Calculated properties

CdCN2 (I-42d, #122) was studied in r2SCAN+rVV10, where its calculated band gap equals 2.72 eV.